compound  symmetry  functional  remark  energy of mixing from H2P2ZrO6 and H2As2ZrO6 in the P-3m1 structure [meV/atom]
AsH2O6PZr  P3m1, #156  MACE-MPA-0+D3(BJ) (machine-learned potential)  doubtful: the cell and its end members may not have kept one structure  3.430